First-principles data

When Fe2GaO4 in No. 74 (+2.4% biaxial strain in the (001) plane) is calculated with PBE, the lattice constant a is 5.973 Å, the lattice constant b is 6.175 Å, the lattice constant c is 8.278 Å, the density is 5.339 g/cm³, the mean distance to the nearest neighbour is 1.964 Å and the shortest distance from O to its first shell of neighbours is 1.918 Å.

We ran PBEsol on Li2Br3 in No. 167 and found that its lattice constant a is 6.855 Å, its lattice constant c is 16.55 Å, its density is 3.751 g/cm³, its mean distance to the nearest neighbour is 2.593 Å, its shortest distance from Br to its first shell of neighbours is 2.593 Å and its longest distance from Br to its first shell of neighbours is 2.735 Å.

We ran r²SCAN on Ba2ZrTiO6 in P4/mmm (-2% uniaxial strain along [001]) and found that its lattice constant a is 5.812 Å, its lattice constant c is 4.044 Å, its density is 6.196 g/cm³, its mean distance to the nearest neighbour is 2.179 Å, its shortest distance from Ba to its first shell of neighbours is 2.884 Å and its longest distance from Ba to its first shell of neighbours is 2.906 Å.

When AgSbSeTe in No. 156 (+1% biaxial strain in the (0001) plane) is calculated with PBE, the lattice constant a is 4.278 Å, the lattice constant c is 6.852 Å, the density is 6.670 g/cm³, the mean distance to the nearest neighbour is 2.963 Å, the shortest distance from Se to its first shell of neighbours is 2.937 Å and the longest distance from Se to its first shell of neighbours is 2.969 Å.